formula; symmetry; case; method; remark; effective defect formation energy in the stoichiometric compound at low temperature [eV]
Ni3 Si1; Pm-3m; Ni_{i}; RPBE + dilute-defect thermodynamics; "not checked against measurements; a host atom left its site as it relaxed; may not be converged with the cell's size"; 3.31
Al6Re; Cmcm; interstitial Re; PBEsol + dilute-defect thermodynamics; "not checked against measurements; a host atom left its site as it relaxed; may depend on the cell's size"; 2.60
Pd2Si; P-62m; Si vacancy, the 1b Si site; RPBE + dilute-defect thermodynamics; "not checked against measurements; the crystal distorts easily, so it may depend on the cell"; 1.60
NiSi; Pnma; interstitial Ni; PBEsol + dilute-defect thermodynamics; not checked against measurements; 1.35
Al1 Os1; Pm-3m; V_{Al}; r2SCAN + dilute-defect thermodynamics; not checked against measurements; 3.53
Al2 Lu1; Fd-3m; Al_{i}; RPBE + dilute-defect thermodynamics; "not checked against measurements; a host atom left its site as it relaxed"; 3.67
La1 Si2; I41/amd; off-center substitutional La at the Si site; r2SCAN + dilute-defect thermodynamics; not checked against measurements; 5.88
Al1 Cu3; Pmmn; V_{Cu}, the 2b Cu site, with the a axis shorter than b; RPBE + dilute-defect thermodynamics; not checked against measurements; 0.88